Calculated properties

Crystal; Symmetry; Method; Result
Sr3Ir2Sn4 intermetallic; C2/m, no. 12; DFT-r2SCAN; "interband ε2 (0.5 eV) 29; interband ε2 (0.75 eV) 27; interband ε2 (1 eV) 24; interband ε2 (1.25 eV) 19; interband ε2 (1.5 eV) 16; interband ε2 (2 eV) 15"
SrSn2 intermetallic; Fd-3m, no. 227; DFT-r2SCAN; "interband ε2 (3 eV) 9.0; interband ε2 (5 eV) 5.3"
Li2AgAl2 intermetallic; R-3m, no. 166; DFT-r2SCAN; "interband ε2 (0.5 eV) 9.5; interband ε2 (0.75 eV) 4.2; interband ε2 (1 eV) 4.8; interband ε2 (1.25 eV) 6.9; interband ε2 (1.5 eV) 10; interband ε2 (2 eV) 25"
MnRh4In3; P4/mmm; DFT-r2SCAN; "interband ε2 (3 eV) 13; interband ε2 (5 eV) 8.0"
SbTe2Se6; C2/m, no. 12; r2SCAN+rVV10; "interband ε2 (0.5 eV) 21; interband ε2 (0.75 eV) 7.0; interband ε2 (1 eV) 2.5; interband ε2 (1.25 eV) 5.6; interband ε2 (1.5 eV) 8.1; interband ε2 (2 eV) 18"
Pd4Au3Sb2 (palladium gold antimonide); C2/m, no. 12; DFT-r2SCAN; "interband ε2 (0.5 eV) 76; interband ε2 (0.75 eV) 54; interband ε2 (1 eV) 27; interband ε2 (1.25 eV) 16; interband ε2 (1.5 eV) 16; interband ε2 (2 eV) 16"
MgAgAs-type YbPdSb; -; DFT-r2SCAN; "interband ε2 (0.5 eV) 20; interband ε2 (0.75 eV) 7.8; interband ε2 (1 eV) 5.3; interband ε2 (1.25 eV) 3.1; interband ε2 (1.5 eV) 1.4; interband ε2 (2 eV) 4.2"
Nb2NiB2 (niobium nickel boride); Cmmm, no. 65; DFT-r2SCAN; "interband ε2 (3 eV) 18; interband ε2 (5 eV) 11"
Sc2Ni4Pd2B; P4/mmm; DFT-r2SCAN; "interband ε2 (0.5 eV) 23; interband ε2 (0.75 eV) 19; interband ε2 (1 eV) 27; interband ε2 (1.25 eV) 47; interband ε2 (1.5 eV) 44; interband ε2 (2 eV) 29"
ScHf2Zn2 intermetallic; Cmcm, no. 63; DFT-r2SCAN; "interband ε2 (3 eV) 15; interband ε2 (5 eV) 6.3"
Sr2Rh6As5; I4/mmm; DFT-r2SCAN; "interband ε2 (0.5 eV) 51; interband ε2 (0.75 eV) 24; interband ε2 (1 eV) 23; interband ε2 (1.25 eV) 22; interband ε2 (1.5 eV) 25; interband ε2 (2 eV) 16"
La2CuGe3; Fmmm; DFT-r2SCAN; "interband ε2 (0.5 eV) 27; interband ε2 (0.75 eV) 21; interband ε2 (1 eV) 20; interband ε2 (1.25 eV) 25; interband ε2 (1.5 eV) 26; interband ε2 (2 eV) 18"
Ti2WFe5B2 (titanium tungsten iron boride); P4/mbm, no. 127; DFT-r2SCAN; "interband ε2 (0.5 eV) 3.6; interband ε2 (0.75 eV) 8.2; interband ε2 (1 eV) 16; interband ε2 (1.25 eV) 35; interband ε2 (1.5 eV) 40; interband ε2 (2 eV) 40"
Ge5Se4S; C2/m, no. 12; DFT-r2SCAN; "interband ε2 (3 eV) 22; interband ε2 (5 eV) 3.6"
LaIrAl; Pbcm; DFT-r2SCAN; "interband ε2 (3 eV) 15; interband ε2 (5 eV) 8.4"
TlAgZrTeSeS; P21/m, no. 11; r2SCAN+rVV10; "interband ε2 (0.5 eV) 0.70; interband ε2 (0.75 eV) 0.45; interband ε2 (1 eV) 0.61; interband ε2 (1.25 eV) 1.6; interband ε2 (1.5 eV) 3.6; interband ε2 (2 eV) 6.8"